1. YCu3Se3 in R-3, Mg substituting for Cu, 1 in 12: DFT (LDA) (remark: doubtful: it includes the strain energy of another functional's geometry) energy of substitution 0.09 eV
2. Cd3MgSTe3 in No. 156, (11-20) surface plane, 8.9-Å-thick slab: DFT-r2SCAN electron affinity χ 3.49 eV
3. WMo3SSe7 in P3m1, V substituting for Mo (site 1 of 3), 1 in 12: N12 (remark: doubtful: it includes the strain energy of another functional's geometry) energy of substitution 0.27 eV
4. Al4Pd5Ta in No. 123: DFT-r2SCAN average DOS within approximately ±0.2 eV of the Fermi level 0.423 states/eV per atom
5. ReTl2Cl6 in No. 225: GW (G₀W₀@r2SCAN) (remark: not the ground state) computed max. energy gap near EF 2.989 eV, computed ε(lowest unoccupied) − ε(highest occupied) 2.989 eV
6. Sc6As2SeS in Pm: DFT-r2SCAN density 4.175 g/cm^3, average distance from each atom to its closest neighbor 2.634 angstrom, unit-cell parameter a 7.453 angstrom, b 3.721 angstrom, unit cell dimension c 7.653 angstrom, conventional-cell β 96.08 degrees
7. Mg3S2Se in No. 9, (010) surface plane, 18.3-Å-thick slab: SCAN+rVV10 IP 6.57 eV
8. Sn3Ge13 in Cm, neutral Sn vacancy (site 1 of 3), 48-atom cell: DFT-r2SCAN average DOS within approximately ±0.4 eV of the Fermi level 0.141 states/eV per atom
9. Ba2Sr2PbGeS8 in Pm: PET-OMat-S (machine-learned potential) formation energy from the elements -1.32 eV/atom
10. PtCo6Nb5 in No. 71: DFT-r2SCAN (remark: doubtful: a missing or small moment may come from starting with too little spin, or none) formation energy from the elements -0.01 eV/atom
11. Co3CuAl2 in P4mm, neutral Al vacancy (next to 4 Al, 6 Co and 4 Cu), 24-atom cell: AM05 (remark: doubtful) total spin moment per cell 10.08 Bohr magnetons
12. NiCo2PdGe2 in No. 156, (11-20) surface plane, 4.0-Å-thick slab: PBEsol+SOC specific surface energy 1.68 J m-2
13. MoTiHf2N2 in No. 38: rev-vdW-DF2 average DOS within approximately ±0.4 eV of the Fermi level 0.554 states/eV per atom
14. Y2Sn3Sb in I41/amd, Al substituting for Sn (12-fold site), 1 in 12: DFT-PBEsol average DOS within approximately ±0.4 eV of the Fermi level 0.405 states/eV per atom
15. SnGe4Se2Te3 in R3m, (11-20) surface, 8.3 Å film: MS-PBEl IP 4.59 eV
16. Sn2GaLa6, slab model of the (10-10) surface, ~7 Å thick, indexed on the ordered crystal's axes, outermost La replaced by Ce: DFT-r2SCAN net spin moment 0.78 μB/atom